At the r²SCAN+rVV10 level, an O atom (bonded to S, and to Cu of the surface) of intact adsorbed MeSO3H on bare Cu(111) surface (areal coverage of 1.14 per square nanometer) shows an O-S bond distance of 1.46 Å, an adsorbate–substrate bond distance d(O–Cu) of 2.14 Å and a height along the surface normal, measured from the adsorbate-free slab's topmost heavy atom of 2.2 Å.
At the hybrid DFT (HSE06) level, the N2 interstitial in amorphous In-Zn oxide with a cation ratio of In:Zn = 1:2 (at a site beside a void where it rests at charge 0 as an N2 molecule, with N bonded to Zn at 2.07 Å, and N bonded to In at 2.62 Å, Fermi level at the conduction band minimum, against N2 gas) (remark: a learned potential made the glass; not checked against measurements; without dispersion; one site in one model) shows a defect formation energy, q = 0 of 1.49 eV.
According to transition-state theory on optB88-vdW//r²SCAN+rVV10, the reaction SnCl4 → SnCl3* + Cl* (opening one of the surface's Si-O bonds) on dried amorphous SiO2 surface exposing strained Si sites (free OH density 1.4 nm⁻²) (cell footprint 1.45 nm², gas pressure set to 10 Pa) (remark: r2SCAN+rVV10 missed its lab check on sticking probabilities; an unconfirmed saddle; one patch of a glass that a learned potential made; the slab has a lower form; with estimated vibrations) has a lg(r_net / s⁻¹) per site, competing pathways excluded, T = 150 °C of 1.9, a lg(r_net / s⁻¹) per site, competing pathways excluded, T = 250 °C of 1.6, a lg(r_net / s⁻¹) per site, competing pathways excluded, T = 350 °C of 1.4 and a lg(r_net / s⁻¹) per site, competing pathways excluded, T = 450 °C of 1.2.
At the ωB97M-V/SMD//B3LYP-D4 level, the fourth intermediate in the aqueous cleavage of the Si-O bond of SiF3-OSi(NH2)3 (a cluster model of silicon oxynitride) by HF (3 further explicit waters, etchant at 1 mol/L, associative path; at this point: adduct) shows a Wiberg index of the scissile Si–O bond to the leaving group of 0.31, an IAO charge on the central Si atom of 1.98 e and a partial charge on the leaving oxygen from intrinsic atomic orbital analysis of -0.85 e.
At the DFT (r2SCAN) level, an O atom (bonded to 2 In, 1 Ga and 1 Zn; 2.79 Å from the defect) at an O vacancy (charge 0; the missing O was bonded to 1 In, 1 Ga and 1 Zn; nearest metals Ga at 1.6 Å, In at 2.4 Å, Zn at 2.5 Å, Zn at 2.8 Å and In at 3.0 Å) in a-InGaZnO4 model prepared by cooling at 270 K/ps (remark: such values missed their lab check; a learned potential made the glass; it may ionize in a larger cell) shows a ¹⁷O quadrupole coupling constant (C_Q) of 1.93 MHz and an asymmetry parameter of the nuclear quadrupole interaction of 0.30.
According to PBEsol on r²SCAN+rVV10 geometries, an MFM capacitor at V = 0 (film: Pca21 Hf0.5Zr0.5O2 (001), both electrodes: Mo (110)) (8 cation planes thick, ordered alloy, bcc Mo strained to fit the film, abrupt single-domain model, polarization counted from cubic fluorite, with 1/2 O removed for each outermost cation at its top interface, polarized away from the top interface) (remark: the same calculation in HSE06 missed its lab check) has an electron injection barrier at the electrode from which the polarization points away of 1.26 eV, an EC − EF at the interface that the polarisation points towards of 1.21 eV, an EF − EV at the interface that the polarisation points away from of 2.79 eV and a depth of the valence-band maximum below the electrode Fermi level (P toward the interface) of 2.83 eV.
According to r²SCAN+rVV10//rev-vdW-DF2, the reaction Ta(NH3)I* → Ta(NH3)* + I* on N-terminated ε-TaN(10-11) (remark: this method puts whole depositions too far uphill) has a reaction energy E_rxn, non-interacting separate adsorbates of 0.01 eV.
According to RPBE//rev-vdW-DF2, the reaction H2* + Br* → HBr* + H* on Si/Ti-terminated C54-TiSi2(131) (axes a < b < c) (remark: not checked against measurements) has a reaction energy E_rxn, non-interacting separate adsorbates of 2.03 eV.
According to ωB97M-V//ωB97X-D3(BJ), the gas-phase dissociation SiCl(NH2)2 → SiCl(NH2) + NH2 (remark: not checked against measurements) has a BDE(0 K) of 2.37 eV.
At the RPBE//rev-vdW-DF2 level, RhF on Si-terminated RhSi(011) (MnP prototype, axes b < a < c) (remark: the same calculation in rev-vdW-DF2 missed its lab check; a bond is so stretched that an adsorbate may be little more than its pieces) shows an E_form (ref. Rh(s), HF(g), H2(g)) of -0.20 eV.
According to transition-state theory on r²SCAN+rVV10, the reaction O-H* + HfI4 → O-HfI3* + HI at a full inhibitor layer of trimethoxy(propyl)silane (bound by Si(nPr)(OMe)3 + H* → SiC5H13O2* + CH4O; 2.5 per nm²), less one molecule per cell, on a-HfO2 with an OH site density of 6.7 sites/nm² (cell footprint 1.19 nm², gas pressure set to 10 Pa) (remark: not checked against measurements; from a constrained structure, not a true saddle; one patch of a glass that a learned potential made; the constraint may raise the top; the true top may be higher; with estimated vibrations) has a lg(r_net / s⁻¹) per site, competing pathways excluded, T = 150 °C of -0.8, a lg(r_net / s⁻¹) per site, competing pathways excluded, T = 250 °C of 0.3 and a lg(r_net / s⁻¹) per site, competing pathways excluded, T = 350 °C of -0.1.
At the DFT (r2SCAN) level, Si on Al's site next to Si on Al's site in α-Al2O3 [R-3c] (charge -2, atom: Si with 3 O at 1.64 Å and 1 Si at 2.17 Å, part of the defect) (remark: leaves out electrons in basins with no nucleus) shows a Si Bader charge q (ground state) of 2.73 e.